First-principles data

WC predicts that ordered Mg0.5Zn0.5Al2O4 (space group F-43m, no. 216) (remark: doubtful: it includes the strain energy of another functional's geometry) has an excess enthalpy over a mechanical mixture of Fd-3m ZnAl2O4 and Fd-3m MgAl2O4 of -1.738 meV atom⁻¹.